| compound | space group | functional | magnetic moment per atom [Bohr magnetons per atom] |
|---|---|---|---|
| PbTcO3 | C2221 | r2SCAN | 0.0 |
| C2TcZr | Pnma, #62 | PBE0 | 0.0 |
| CdMg6O7 | R-3m, #166 | r2SCAN | 0.0 |
| Cr2N7V4 | P-6m2, #187 | r2SCAN | 0.0 |
| Na2CdSiSe4 | C2 | HSE06+D3 | 0.0 |
| LiAlTe2 (lithium aluminum telluride) | Pna2_1, #33 | HSE06+D3 | 0.0 |
| Sc6GeS3 | P21/m | r2SCAN+rVV10 | 0.0 |
| ThMo2O8 (thorium molybdate) | P4/mcc, #124 | r2SCAN | 0.0 |